aqueous [MoCl2(OH)4]²⁻, octahedral, triplet | ωB97M-V/SMD//B3LYP-D4 with no outer waters | Wiberg index W_Mo–Cl: 0.50 | Wiberg bond index (WBI) between Mo and the hydroxo ligand: 0.63